TiNbO4 in I41md, #109 | PET-OMat-S (machine-learned potential) (remark: without LO-TO splitting) | highest zone-center phonon frequency: 630 cm⁻¹
Ca in P63/mmc, #194 | CHGNet 0.3.0 (machine-learned potential) (remark: without LO-TO splitting) | highest zone-center phonon frequency: 129 cm⁻¹
AlBNP in P3m1, #156, -2% biaxial strain parallel to (0001) | DFT (PBE) (remark: without LO-TO splitting) | highest zone-center phonon frequency: 845 cm⁻¹
NbWTe4, 2D form | PET-OMat-S (machine-learned potential) (remark: without LO-TO splitting) | highest zone-center phonon frequency: 257 cm⁻¹
Sn5C3Ge2 in R3m | PET-OMat-S (machine-learned potential) (remark: without LO-TO splitting) | highest zone-center phonon frequency: 605 cm⁻¹
Cu2PtNi in Cmmm, #65 | EAM (force field) (remark: without LO-TO splitting) | highest zone-center phonon frequency: 285 cm⁻¹
BeZnS2 in P3m1, #156 | DFT (PBEsol) (remark: without LO-TO splitting) | highest zone-center phonon frequency: 565 cm⁻¹
Y2ScBN4 in P2/m, #10 | PET-MAD-S 1.6 (machine-learned potential) (remark: without LO-TO splitting) | highest zone-center phonon frequency: 692 cm⁻¹
ZrNiAuIn in P4mm | PET-OMat-S (machine-learned potential) (remark: without LO-TO splitting) | highest zone-center phonon frequency: 203 cm⁻¹
ordered Hf0.375Zr0.625N in P3m1, #156 | MACE-MPA-0 (machine-learned potential) (remark: without LO-TO splitting) | highest zone-center phonon frequency: 603 cm⁻¹
CuAlTe2 in P3m1, at 4 GPa | MACE-MPA-0 (machine-learned potential) (remark: without LO-TO splitting) | highest zone-center phonon frequency: 360 cm⁻¹
ordered AlSe0.5S0.5 in P-6m2, #187 | PET-OMat-S+D3(BJ) (machine-learned potential) (remark: without LO-TO splitting) | highest zone-center phonon frequency: 471 cm⁻¹
K3BrI2 in P4/mmm | DFT (PBEsol) (remark: without LO-TO splitting) | highest zone-center phonon frequency: 136 cm⁻¹
RuNi6Al in P4/mmm | SevenNet-0 (machine-learned potential) (remark: without LO-TO splitting) | highest zone-center phonon frequency: 324 cm⁻¹
CrTa in Cmmm, #65 | DFT (PBEsol) (remark: without LO-TO splitting) | highest zone-center phonon frequency: 246 cm⁻¹
ZnSiN2 in R3m | SevenNet-l3i5 (machine-learned potential) (remark: without LO-TO splitting) | highest zone-center phonon frequency: 1022 cm⁻¹